DFT results

[PBEsol+SOC] Co4AlIn2Ge [Pmmm]: magnetic moment = 0.2 μB/atom
[HSEsol] ReAg8 [I4/mmm]: magnetic moment = 0.4 μB/atom
[LDA] CdRhF6 [R-3]: magnetic moment = 0.1 μB/atom
[r2SCAN] CsCoS2 [Immm], -1.2% strain applied along the [001] axis: magnetic moment = 0.9 μB/atom
[r2SCAN] AgCu2GaO4 [I-42m]: magnetic moment = 0.2 μB/atom
[r2SCAN] KMnS2 [I-4m2] (remark: not the ground state): magnetic moment = 1.0 μB/atom
[HSE06+D3(BJ)] SnVS4 [R3m], lattice parameters set to SnMoS4 values: magnetic moment = 0.2 μB/atom
[PBEsol] ZrCoNi4 [F-43m], pressure: 2.5 GPa: magnetic moment = 0.4 μB/atom
[HSE06] TiMnTe4 [P-3m1], pressure: 1 GPa: magnetic moment = 0.5 μB/atom
[HSE06] Ag2CoSnS4 [I-42m], +1.6% isotropic strain within the (100) plane: magnetic moment = 0.0 μB/atom
[PBEsol] tetragonal molybdenum dioxide, +1.2% shear, axes [110] and [001]: magnetic moment = 0.6 μB/atom
[r2SCAN] Fe2InB2 [Cmmm] (remark: not the ground state): magnetic moment = 0.6 μB/atom